wurtzite aluminium nitride, nitrogen-site sulfur, charge 0, spin 1/2, about Cs symmetry, nucleus: S with 4 Al at 2.21 to 2.31 Å, part of the defect, 2.31 Å from the atom with the most spin by DD-PBE0 on HSE06 geometries -> ³³S NQCC 1.56 MHz, Voronoi spin population of the atom 0.001 electrons